YPdZn$_{4}$ (F-43m), Ta$_\text{Y}$ defect, site fraction 1/4 by DFT (LDA) -> N(E) within ~0.4 eV of E$_{F}$ 0.457 states/eV per atom